{"formula": "Ca2Ni2O5", "sg": "P4/mmm", "xc": "SG4", "volume per atom [Å3/atom]": 11.0}